First-principles data

[r2SCAN with HSE06 band edges] bixbyite Sc2O3, La_Sc center, Wyckoff 8a site, 6-fold coordinated by O, mean neighbour distance 2.12 Å: highest stable charge q = 1 e, minimum stable charge q_min = 0.00 e
[r2SCAN on r2SCAN+rVV10 geometries] a-SiC:H with 42 at.% H (modeled as Si40C44H60), reaction Si-CH3 + NH3 → Si-NH2 + CH4 of one molecule with one Si-CH3 bond, search over bonds of this kind, lowest result (remark: barely checked against measurements; the glass is a bond-switching model; probably about 0.2 eV too low, to judge by coupled cluster on molecules): ΔE‡ (relative to the separated gas molecule and glass) = 2.08 eV
[transition-state theory on r2SCAN+rVV10] Si2N2O glass, reaction Si-N + H2 → Si-H + H-N of one molecule with one Si-N bond, one 1.88 Å bond screened for low saddle-point and product energies, nearest neighbours 4 N for the attacked Si and 3 Si for the leaving N, whose remaining bonds lie 89° and 156° from this one (remark: not checked against measurements; a learned potential made the glass; no tunnelling or back reaction): common logarithm of the preexponential factor A in s⁻¹ (T = 900 °C, zero-point contribution included) = 12.7
[DD-RSH-CAM] 2H-MoTe2, As_Mo center (remark: this method missed its lab check): highest stable charge q = 1 e
[harmonic transition-state theory on r2SCAN+rVV10//rev-vdW-DF2] decomposition of surface-bound SiI3OCH(CH3)2 to surface-bound CH3CH(CH3)O and SiI3 on silicon-terminated C54-TiSi2(111) (remark: the same calculation in rev-vdW-DF2 missed its lab check on barriers; only an estimate, as no saddle converged): log10 kf(200 °C) in s⁻¹ = 3.3, log10 kf(300 °C) in s⁻¹ = 5.0, log10 kf(400 °C) in s⁻¹ = 6.1, log₁₀(k_−1/s⁻¹), reverse step, per site with θ = 1 for each reacting adsorbate, T = 300 °C = -1.4, log10 γ at 300 °C, γ = reaction probability per gas-surface collision = -6.7
[rev-vdW-DF2//r2SCAN+rVV10] clean Si(001)-2×1, with its top layer of As, reaction Al (adatom) + As (top layer) → Al (top layer) + As (adatom) (an adatom's exchange into the top layer), 2.36 nm² cell (remark: not checked against measurements; a lower path may exist): Ea = 1.32 eV, reverse reaction barrier = 0.86 eV
[DFT (LDA)] parallel bilayer of InSe in AbbA AbbA stacking, layers pressed together at 2 GPa, registry given from bottom to top, anions as capital letters (remark: not checked against measurements): energy (enthalpy) relative to AbbA BccB stacking = 215.04 meV per unit cell, interlayer gap Δz between the interfacial atomic planes = 3.396 Å
[r2SCAN+rVV10] short-circuited TaN(111)/ZrO2(001)/TaN(111) capacitor with a polar Pca2_1 film and N-terminated electrodes, 8 cation planes thick, rock-salt TaN strained to fit the film, abrupt single-domain model, polarization counted from cubic fluorite, polarity named as it started, at the interface that the polarization points toward (remark: not checked against measurements; the film didn't stay uniform, so its phase and any polarization are only the starting ones; an electrode reconstructed; the film reconstructed here): interplanar distance from the film's interfacial cation layer to the nearest electrode plane = 1.89 Å, vertical buckling in the electrode's terminating layer at the interface = 0.29 Å, Q_Bader/A of the electrode's nearer half = -3.83 e/nm², average Bader charge of the film's outermost O atoms = -1.27 e, maximum height of the film's O atoms above its outermost cation plane = 0.22 Å